Simulation summary

* CdSnO3 (space group R32), +3% biaxial strain in the (0001) plane, other dimensions held: r²SCAN min. optical phonon freq. at Γ (imag. as negative) 64.85 cm-1
* tetragonal SrZrO₃: MACE-MPA-0 (machine-learned potential) min. optical phonon freq. at Γ (imag. as negative) -92.07 cm-1